First-principles data

* beta-Si3N4 (P63/m), Ge on Si's site next to Ge on Si's site, charge -1, spin 1/2, about C1 symmetry, nucleus: Si with 4 N at 1.70 to 1.75 Å, 3.15 Å from the atom with the most spin: hybrid DFT (HSE06) (remark: this charge is never the stable one) net spin on the atom (in its Voronoi cell) 0.007 electrons, net s spin on the atom (in its PAW sphere) 0.002 electrons, net p spin on the atom (in its PAW sphere) 0.002 electrons, net d spin on the atom (in its PAW sphere) 0.001 electrons
* 3C-CSi, tungsten replacing silicon, 3C polytype, charge +1, spin 1/2, about D2d symmetry, nucleus: Si with 4 C at 1.88 to 1.89 Å, 5.34 Å from the atom with the most spin, mean of 8 alike: PBEsol on HSE06 geometries (remark: not a gapped ground state in this method) net spin on the atom (in its Voronoi cell) 0.002 electrons
* tetragonal O4SiZr (I41/amd), fluorine replacing oxygen, charge 0, spin 1/2, about Cs symmetry, nucleus: Zr with 7 O at 2.12 to 2.34 Å, with the most spin: hybrid DFT (HSE06) (remark: this charge is never the stable one) net spin on the atom (in its Voronoi cell) 0.689 electrons, net s spin on the atom (in its PAW sphere) 0.066 electrons, net p spin on the atom (in its PAW sphere) -0.002 electrons, net d spin on the atom (in its PAW sphere) 0.540 electrons, net f spin on the atom (in its PAW sphere) 0.001 electrons
* anatase (O2Ti), vanadium replacing titanium, charge -1, spin 1, about C2v symmetry, nucleus: O with 2 Ti at 1.88 to 1.95 Å and 1 V at 1.97 Å, 1.97 Å from the atom with the most spin, mean of 2 alike: r2SCAN on HSE06 geometries net spin on the atom (in its Voronoi cell) -0.004 electrons
* HfZrO4 (Pc), Y on Hf's site next to Y on Zr's site, polar orthorhombic phase, Hf and Zr in alternate (001) planes, charge -1, spin 1/2, about C1 symmetry, nucleus: Hf with 7 O at 2.06 to 2.22 Å, 2.12 Å from the atom with the most spin: r2SCAN on HSE06 geometries (remark: this charge is never the stable one) net spin on the atom (in its Voronoi cell) -0.011 electrons
* hexagonal La2O3, copper replacing lanthanum, charge +2, spin 1, about C1 symmetry, nucleus: La with 7 O at 2.29 to 2.69 Å, 2.67 Å from the atom with the most spin: DD-PBE0 on HSE06 geometries (remark: a lower, rearranged state exists) net spin on the atom (in its Voronoi cell) 0.014 electrons
* monoclinic HfO2, lanthanum replacing hafnium complexed with niobium replacing hafnium, charge -1, spin 1/2, about C1 symmetry, nucleus: Nb with 7 O at 1.97 to 2.27 Å, part of the defect and with the most spin: r2SCAN on HSE06 geometries net spin on the atom (in its Voronoi cell) 0.732 electrons
* α-quartz O2Si, iridium replacing silicon, charge -1, spin 1, about C2 symmetry, nucleus: Si with 4 O at 1.60 to 1.62 Å, 3.03 Å from the atom with the most spin, mean of 2 alike: PBEsol on HSE06 geometries net spin on the atom (in its Voronoi cell) 0.005 electrons
* wurtzite AlN, hafnium replacing aluminum complexed with titanium replacing aluminum, charge -1, spin 3/2, about C1 symmetry, nucleus: Ti with 4 N at 2.07 to 2.18 Å, part of the defect and with the most spin: DD-PBE0 on HSE06 geometries (remark: the ground state is unsure) net spin on the atom (in its Voronoi cell) 1.665 electrons
* zinc-blende AsGa (F-43m), platinum replacing gallium, charge -2, spin 1/2, about Cs symmetry, nucleus: Ga with 4 As at 2.44 to 2.48 Å, 4.02 Å from the atom with the most spin, mean of 2 alike: DD-PBE0 on HSE06 geometries net spin on the atom (in its Voronoi cell) 0.020 electrons
* monoclinic Ga2O3, rhenium replacing gallium, charge +2, spin 1, on the Ga site with 6 O at a mean 2.00 Å, about C1 symmetry, nucleus: Re with 6 O at 1.88 to 2.05 Å, part of the defect and with the most spin: DD-PBE0 on HSE06 geometries net spin on the atom (in its Voronoi cell) 1.510 electrons
* c-Si, monovacancy complexed with interstitial lithium, charge +1, spin 1, about C3v symmetry, nucleus: Si with 4 Si at 2.35 to 2.39 Å, 6.68 Å from the atom with the most spin, mean of 3 alike: PBEsol on HSE06 geometries net spin on the atom (in its Voronoi cell) -0.002 electrons
* theta-Al2O3 (C2/m), Si on Al's site next to Si on Al's site, charge -1, spin 1/2, on the Al site with 4 O at a mean 1.77 Å and the Al site with 6 O at a mean 1.93 Å, about Cs symmetry, nucleus: Si with 3 O at 1.62 to 1.66 Å and 1 Si at 2.23 Å, part of the defect, 2.23 Å from the atom with the most spin: hybrid DFT (HSE06) (remark: this charge is never the stable one) net spin on the atom (in its Voronoi cell) 0.058 electrons, net s spin on the atom (in its PAW sphere) 0.019 electrons, net p spin on the atom (in its PAW sphere) 0.022 electrons
* diamond (C), substitutional oxygen impurity complexed with a substitutional oxygen impurity, charge +1, spin 1/2, about Cs symmetry, nucleus: C with 4 C at 1.49 to 1.55 Å, 1.49 Å from the atom with the most spin: r2SCAN on HSE06 geometries net spin on the atom (in its Voronoi cell) -0.010 electrons
* diamond-cubic Ge (Fd-3m), interstitial carbon, at the measured lattice, charge +1, spin 1/2, about C2v symmetry, nucleus: Ge with 4 Ge at 2.39 to 2.45 Å, 3.53 Å from the atom with the most spin, mean of 2 alike: DD-PBE0 on HSE06 geometries net spin on the atom (in its Voronoi cell) 0.039 electrons
* sinoite (N2OSi2), chromium replacing silicon, charge 0, spin 1, about C1 symmetry, nucleus: Si with 1 O at 1.62 Å and 3 N at 1.71 to 1.73 Å, 3.0 Å from the atom with the most spin: r2SCAN on HSE06 geometries net spin on the atom (in its Voronoi cell) 0.007 electrons
* bixbyite In2O3 (Ia-3), Mo on In's site next to a vacancy of In, charge +1, spin 1/2, on the In site with 6 O at a mean 2.18 Å and the In site with 6 O at a mean 2.19 Å, about C1 symmetry, nucleus: Mo with 6 O at 1.75 to 2.20 Å, part of the defect, 5.45 Å from the atom with the most spin: r2SCAN on HSE06 geometries (remark: this charge is never the stable one) net spin on the atom (in its Voronoi cell) 0.000 electrons
* monoclinic O2Zr (P21/c), palladium replacing zirconium, charge +1, spin 1/2, about C1 symmetry, nucleus: Zr with 7 O at 2.04 to 2.30 Å, 4.78 Å from the atom with the most spin: DD-PBE0 on HSE06 geometries (remark: a lower, rearranged state exists) net spin on the atom (in its Voronoi cell) 0.001 electrons
* rutile O2Sn, tantalum replacing tin complexed with a missing tin atom, charge -2, spin 1/2, about C1 symmetry, nucleus: Sn with 6 O at 1.93 to 2.12 Å, 2.1 Å from the atom with the most spin: DD-PBE0 on HSE06 geometries net spin on the atom (in its Voronoi cell) -0.005 electrons
* wurtzite GaN (P63mc), cadmium replacing gallium complexed with silicon replacing gallium, charge +1, spin 1/2, about C1 symmetry, nucleus: Si with 4 N at 1.74 to 1.80 Å, part of the defect, 3.92 Å from the atom with the most spin: hybrid DFT (HSE06) net spin on the atom (in its Voronoi cell) -0.001 electrons
* hafnon (HfO4Si), fluorine replacing oxygen complexed with phosphorus replacing silicon, charge -1, spin 1/2, about C1 symmetry, nucleus: P with 3 O at 1.66 to 1.78 Å and 1 Si at 2.45 Å, part of the defect and with the most spin: r2SCAN on HSE06 geometries (remark: this charge is never the stable one) net spin on the atom (in its Voronoi cell) 0.503 electrons
* zinc-blende Si0.5Ge0.5, interstitial manganese, an ordered alloy, charge +1, spin 2, about C3v symmetry, nucleus: Si with 1 Mn at 2.40 Å and 4 Ge at 2.40 to 2.47 Å, 2.4 Å from the atom with the most spin: DD-PBE0 on HSE06 geometries net spin on the atom (in its Voronoi cell) 0.034 electrons
* antiferrodistortive O3SrTi, platinum replacing titanium, charge -1, spin 1/2, about C1 symmetry, nucleus: Ti with 6 O at 1.81 to 2.06 Å, 3.94 Å from the atom with the most spin: PBEsol on HSE06 geometries (remark: some of the distortion may be the host's own) net spin on the atom (in its Voronoi cell) 0.063 electrons